Simulation summary

With DFT-PBE, we obtain for Ge2N8Si3Sn in Pm (remark: doubtful: it includes the strain energy of another functional's geometry) a mixing energy relative to GeSi2N4 and GeSn2N4 in the Pm structure of 99.84 meV atom⁻¹.